{"formula": "low-density amorphous structure of InGaZnO₄ at 5.53 grams per cubic centimetre", "case": "O atom (bonded to 3 In and 1 Ga; 3.01 Å from the defect) at an O vacancy holding one H (charge +1; as H on metal; the missing O was bonded to 4 In; nearest metals In at 2.2 Å, In at 2.3 Å, In at 2.5 Å, In at 2.5 Å and Ga at 3.5 Å)", "xc": "HSE06 on r2SCAN geometries", "remark": "such values missed their lab check; a learned potential made the glass", "¹⁷O C_Q [MHz]": -2.96}